Calculated properties

triclinic Pb2(HF2)(PF6)F2 (#2), valence-band holes by HSE06 with spin–orbit coupling => S (600 K, doping 1e+18 cm⁻³) 743 μV K⁻¹, S (600 K, doping 1e+19 cm⁻³) 544 μV K⁻¹, S (600 K, doping 1e+20 cm⁻³) 347 μV K⁻¹, S (600 K, doping 1e+21 cm⁻³) 155 μV K⁻¹
monoclinic Mg2ZnN2 (#12), valence-band holes by r²SCAN with spin–orbit coupling (remark: The undoped crystal's own electrons and holes change the coefficient by 10 μV/K or more up to 10¹⁹ per cm³ at 900 K, and the second set's often at heavier doping and lower temperature too. Those values hang on the gap, and on giving electrons and holes the same relaxation time. r2SCAN usually makes a gap too narrow. HSE06 gives these bands a gap of 1.71 eV) => S (600 K, doping 1e+18 cm⁻³) 816 μV K⁻¹, S (600 K, doping 1e+19 cm⁻³) 618 μV K⁻¹, S (600 K, doping 1e+20 cm⁻³) 419 μV K⁻¹, S (600 K, doping 1e+21 cm⁻³) 220 μV K⁻¹
tetragonal BaHBr (#129), electrons as charge carriers by HSE06 with spin–orbit coupling => S (600 K, doping 1e+18 cm⁻³) -500 μV K⁻¹, S (600 K, doping 1e+19 cm⁻³) -304 μV K⁻¹, S (600 K, doping 1e+20 cm⁻³) -129 μV K⁻¹
monoclinic BiSb3Te6 (#8), electrons as charge carriers by HSE06 with spin–orbit coupling => S (600 K, doping 1e+18 cm⁻³) 19 μV K⁻¹, S (600 K, doping 1e+19 cm⁻³) -114 μV K⁻¹, S (600 K, doping 1e+20 cm⁻³) -91 μV K⁻¹
KAlF4 (P21/m), holes by HSE06 with spin–orbit coupling (remark: The holes are so heavy that they may hop rather than move in bands, which the calculation assumes) => S (600 K, doping 1e+18 cm⁻³) 840 μV K⁻¹, S (600 K, doping 1e+19 cm⁻³) 641 μV K⁻¹, S (600 K, doping 1e+20 cm⁻³) 443 μV K⁻¹, S (600 K, doping 1e+21 cm⁻³) 242 μV K⁻¹
double perovskite La2MgPtO6, valence-band holes by HSE06 with spin–orbit coupling => S (600 K, doping 1e+18 cm⁻³) 705 μV K⁻¹, S (600 K, doping 1e+19 cm⁻³) 507 μV K⁻¹, S (600 K, doping 1e+20 cm⁻³) 312 μV K⁻¹, S (600 K, doping 1e+21 cm⁻³) 136 μV K⁻¹
rhombohedral BaPtF6 (#166), valence-band holes by HSE06 with spin–orbit coupling (remark: The holes are so heavy that they may hop rather than move in bands, which the calculation assumes) => S (600 K, doping 1e+18 cm⁻³) 834 μV K⁻¹, S (600 K, doping 1e+19 cm⁻³) 636 μV K⁻¹, S (600 K, doping 1e+20 cm⁻³) 437 μV K⁻¹, S (600 K, doping 1e+21 cm⁻³) 234 μV K⁻¹
Ba(OH)2·3H2O (Pnma), electrons by HSE06 with spin–orbit coupling => S (600 K, doping 1e+18 cm⁻³) -483 μV K⁻¹, S (600 K, doping 1e+19 cm⁻³) -288 μV K⁻¹, S (600 K, doping 1e+20 cm⁻³) -117 μV K⁻¹
orthorhombic WTe2 (#31), valence-band holes by r²SCAN with spin–orbit coupling (remark: The undoped crystal's own electrons and holes change the coefficient by 10 μV/K or more up to 10²⁰ per cm³ at 300 K, up to 10²¹ at 600 K and up to 10²¹ at 900 K, and the second set's often at heavier doping and lower temperature too. Those values, of which some even have their sign reversed, hang on the overlap, and on giving electrons and holes the same relaxation time. r2SCAN can close a real gap. HSE06 gives these bands no gap) => S (600 K, doping 1e+18 cm⁻³) -33 μV K⁻¹, S (600 K, doping 1e+19 cm⁻³) -30 μV K⁻¹, S (600 K, doping 1e+20 cm⁻³) -6 μV K⁻¹, S (600 K, doping 1e+21 cm⁻³) 101 μV K⁻¹
rhombohedral SrTiO3 (#167), electrons as charge carriers by HSE06 with spin–orbit coupling => S (600 K, doping 1e+18 cm⁻³) -698 μV K⁻¹, S (600 K, doping 1e+19 cm⁻³) -500 μV K⁻¹, S (600 K, doping 1e+20 cm⁻³) -305 μV K⁻¹, S (600 K, doping 1e+21 cm⁻³) -131 μV K⁻¹
monoclinic Ba2MgO3 (#15), valence-band holes by r²SCAN with spin–orbit coupling => S (600 K, doping 1e+18 cm⁻³) 797 μV K⁻¹, S (600 K, doping 1e+19 cm⁻³) 599 μV K⁻¹, S (600 K, doping 1e+20 cm⁻³) 401 μV K⁻¹, S (600 K, doping 1e+21 cm⁻³) 209 μV K⁻¹
LaTe2 (Pma2), holes by r²SCAN with spin–orbit coupling (remark: The undoped crystal's own electrons and holes change the coefficient by 10 μV/K or more up to 10²⁰ per cm³ at 300 K, up to 10²⁰ at 600 K and up to 10²⁰ at 900 K, and the second set's often at heavier doping and lower temperature too. Those values hang on the overlap, and on giving electrons and holes the same relaxation time. r2SCAN can close a real gap. HSE06 gives these bands no gap) => S (600 K, doping 1e+18 cm⁻³) 75 μV K⁻¹, S (600 K, doping 1e+19 cm⁻³) 77 μV K⁻¹, S (600 K, doping 1e+20 cm⁻³) 88 μV K⁻¹, S (600 K, doping 1e+21 cm⁻³) 25 μV K⁻¹
cubic Ga4As3N (#215), valence-band holes by r²SCAN with spin–orbit coupling (remark: The undoped crystal's own electrons and holes change the coefficient by 10 μV/K or more up to 10²¹ per cm³ at 300 K, up to 10²¹ at 600 K and up to 10²¹ at 900 K, and the second set's often at heavier doping and lower temperature too. Those values hang on the overlap, and on giving electrons and holes the same relaxation time. r2SCAN can close a real gap. HSE06 gives these bands no gap) => S (600 K, doping 1e+18 cm⁻³) 24 μV K⁻¹, S (600 K, doping 1e+19 cm⁻³) 26 μV K⁻¹, S (600 K, doping 1e+20 cm⁻³) 47 μV K⁻¹, S (600 K, doping 1e+21 cm⁻³) 103 μV K⁻¹
RbSnIO6 (P6322), electrons by HSE06 with spin–orbit coupling => S (600 K, doping 1e+18 cm⁻³) -515 μV K⁻¹, S (600 K, doping 1e+19 cm⁻³) -319 μV K⁻¹, S (600 K, doping 1e+20 cm⁻³) -141 μV K⁻¹, S (600 K, doping 1e+21 cm⁻³) -41 μV K⁻¹
tetragonal Mg3ZnO4 (#123), valence-band holes by HSE06 with spin–orbit coupling => S (600 K, doping 1e+18 cm⁻³) 666 μV K⁻¹, S (600 K, doping 1e+19 cm⁻³) 467 μV K⁻¹, S (600 K, doping 1e+20 cm⁻³) 269 μV K⁻¹, S (600 K, doping 1e+21 cm⁻³) 80 μV K⁻¹
monoclinic In3AsS3 (#8), valence-band holes by HSE06 with spin–orbit coupling => S (600 K, doping 1e+18 cm⁻³) 640 μV K⁻¹, S (600 K, doping 1e+19 cm⁻³) 442 μV K⁻¹, S (600 K, doping 1e+20 cm⁻³) 244 μV K⁻¹, S (600 K, doping 1e+21 cm⁻³) 57 μV K⁻¹